| Compound | Space group | Method | Result | experiment |
|---|---|---|---|---|
| PaMnCoSi2 | P4/nmm | DFT-r2SCAN | ρ_calc 8.78 g/cc; formation energy with respect to competing phases 1 meV per atom; cohesive energy of the solid 5.33 eV per atom; electronic density of states at the Fermi level N(EF) 0.20 per eV per atom | - |
| Ti2ReIr | Fm-3m | DFT-r2SCAN | ρ_calc 13.30 g/cc; formation energy with respect to competing phases -98 meV per atom; cohesive energy of the solid 6.85 eV per atom; electronic density of states at the Fermi level N(EF) 0.18 per eV per atom | - |
| Ni3Ga2As | Pmn2_1 | DFT-r2SCAN | ρ_calc 8.14 g/cc; formation energy with respect to competing phases 47 meV per atom; cohesive energy of the solid 4.08 eV per atom; electronic density of states at the Fermi level N(EF) 0.29 per eV per atom | - |
| Ge2MoO6 | C2/c | r2SCAN+U | ρ_calc 4.70 g/cc; formation energy with respect to competing phases 109 meV per atom | - |
| NiPd3Au7 | Cm | DFT-PBEsol | ρ_calc 16.87 g/cc; formation energy with respect to competing phases 40 meV per atom; electronic density of states at the Fermi level N(EF) 0.55 per eV per atom | - |
| ZnHfRuO6 | P-42_1m | r2SCAN+rVV10 | ρ_calc 7.14 g/cc; formation energy with respect to competing phases 97 meV per atom; cohesive energy of the solid 5.57 eV per atom; electronic density of states at the Fermi level N(EF) 0.18 per eV per atom | - |
| CeMnCl3F3 | Cc | r2SCAN+U | ρ_calc 3.31 g/cc; formation energy with respect to competing phases 118 meV per atom | - |
| Al2BiAs | I-42d | r2SCAN+rVV10 | ρ_calc 5.23 g/cc; formation energy with respect to competing phases 44 meV per atom; cohesive energy of the solid 3.53 eV per atom | - |
| TaZn | R-3m | DFT-r2SCAN | ρ_calc 13.19 g/cc; formation energy with respect to competing phases 23 meV per atom; cohesive energy of the solid 4.84 eV per atom; electronic density of states at the Fermi level N(EF) 0.43 per eV per atom | - |
| antiperovskite Fe3ZnN | - | revTPSS | ρ_calc 7.78 g/cc; electronic density of states at the Fermi level N(EF) 0.89 per eV per atom | - |
| Au2MoS4 | P2_1/m | r2SCAN+rVV10 | ρ_calc 7.10 g/cc; formation energy with respect to competing phases 53 meV per atom; cohesive energy of the solid 4.13 eV per atom | - |
| Sr2FeAuS4 | P-1 | DFT-r2SCAN | ρ_calc 4.25 g/cc; formation energy with respect to competing phases 62 meV per atom; cohesive energy of the solid 4.31 eV per atom | - |
| Nb5Fe4Pd | C2/m | DFT-r2SCAN | ρ_calc 8.71 g/cc; formation energy with respect to competing phases 62 meV per atom; cohesive energy of the solid 5.53 eV per atom; electronic density of states at the Fermi level N(EF) 1.00 per eV per atom | - |
| RhHfO2(BO3) | P2_1/c | DFT-r2SCAN | ρ_calc 7.71 g/cc; formation energy with respect to competing phases 137 meV per atom; cohesive energy of the solid 6.41 eV per atom | - |
| Cd3IrO6 | R-3 | DFT-r2SCAN | ρ_calc 8.04 g/cc; formation energy with respect to competing phases 57 meV per atom; cohesive energy of the solid 3.76 eV per atom | - |
| alpha-Al2O3 | - | r2SCAN+rVV10 | ρ_calc 4.00 g/cc; formation energy with respect to competing phases -320 meV per atom; cohesive energy of the solid 6.58 eV per atom | density = 3.97 g/cm³ (α (corundum), 298 K), cohesive energy = 6.38 eV per atom (rhombohedral, atomization enthalpy at 298 K, thermochemical cycle) |
| MnZr3N5 | P63/mmc | DFT-r2SCAN | ρ_calc 6.14 g/cc; formation energy with respect to competing phases 80 meV per atom; cohesive energy of the solid 6.37 eV per atom; electronic density of states at the Fermi level N(EF) 0.05 per eV per atom | - |
| MgZnNiPtS4 | P4_2nm | DFT-r2SCAN | ρ_calc 5.04 g/cc; formation energy with respect to competing phases 102 meV per atom; cohesive energy of the solid 3.99 eV per atom | - |
| MnFe3Al8 | P4_2/mnm | DFT-r2SCAN | ρ_calc 4.74 g/cc; formation energy with respect to competing phases 29 meV per atom; cohesive energy of the solid 4.06 eV per atom; electronic density of states at the Fermi level N(EF) 0.01 per eV per atom | - |
| TaCN3 | Cmc21 | r2SCAN+rVV10 | ρ_calc 7.34 g/cc; formation energy with respect to competing phases 221 meV per atom; cohesive energy of the solid 6.58 eV per atom | - |
| TiO | R-3 | r2SCAN+U | ρ_calc 4.76 g/cc | TiO (NaCl structure, Fm-3m): density = 4.93 g/cm³ (about 16% of lattice sites vacant) |
| davemaoite (CaSiO3) | Pm-3m | DFT-r2SCAN | ρ_calc 4.24 g/cc; cohesive energy of the solid 6.14 eV per atom | density = 4.25 g/cm³ (perovskite) |
| Sc3Ag | Imma | DFT-r2SCAN | ρ_calc 4.53 g/cc; formation energy with respect to competing phases 17 meV per atom; cohesive energy of the solid 3.86 eV per atom; electronic density of states at the Fermi level N(EF) 0.35 per eV per atom | - |
| LaCo2AlO5 | P1 | r2SCAN+U | ρ_calc 6.30 g/cc; formation energy with respect to competing phases 62 meV per atom | - |